Computed values

Ba3SrGe2O8 [P-3m1] by DFT-r2SCAN => n(O 2p) per atom summed over filled states 5.2, occupied O 2p band center relative to the valence band maximum -1.30 eV
CaHf2ZrN4 [Imma] by DFT-r2SCAN => n(Hf 5d) per atom summed over filled states 2.2, occupied Hf 5d band center relative to the Fermi level -4.70 eV, n(Zr 4d) per atom summed over filled states 2.5, occupied Zr 4d band center relative to the Fermi level -3.95 eV, n(N 2p) per atom summed over filled states 4.3, occupied N 2p band center relative to the Fermi level -4.78 eV
YCu2GeSi [I4mm] by DFT-r2SCAN => n(Y 4d) per atom summed over filled states 2.2, occupied Y 4d band center relative to the Fermi level -2.94 eV, n(Cu 3d) per atom summed over filled states 9.7, occupied Cu 3d band center relative to the Fermi level -3.79 eV, n(Ge 4s) per atom summed over filled states 1.4, occupied Ge 4s band center relative to the Fermi level -9.47 eV
Y-Ni-Zn compound YNi2Zn2 [I4/mmm] by DFT-r2SCAN => n(Y 4d) per atom summed over filled states 2.3, occupied Y 4d band center relative to the Fermi level -2.48 eV, n(Ni 3d) per atom summed over filled states 9.0, occupied Ni 3d band center relative to the Fermi level -1.80 eV, n(Zn 3d) per atom summed over filled states 9.9, occupied Zn 3d band center relative to the Fermi level -7.36 eV